Simulation summary

According to transition-state theory on optB88-vdW//r2SCAN+rVV10, the reaction AlMe2(OiPr) → C5H12AlO* + H* (by C-H scission, with the H going to the surface's N; AlMe2(OiPr) = isopropoxodimethylaluminium) on bare TiN(100) (1.16 nm² cell, gas at 10 Pa) (remark: r2SCAN+rVV10 missed its lab check on sticking probabilities) has a log10 of the rate constant from the adsorbed state in s⁻¹ at 250 °C of -0.9.

According to transition-state theory on optB88-vdW//r2SCAN+rVV10, the reaction [C3H7O]* + HfCl4 → Cl* + [C3H7O]HfCl3 at a full inhibitor layer of isopropanol (bound by iPrOH → C3H7O* + ½ H2; 3.8 per nm²) on bare Ru(0001) surface (supercell area 1.57 nm², p_gas = 10 Pa) (remark: not checked against measurements; from a constrained structure, not a true saddle; the top may be a constrained point on the way into the layer; with estimated vibrations) has a log10 of the rate constant from the adsorbed state in s⁻¹ at 250 °C of 5.7.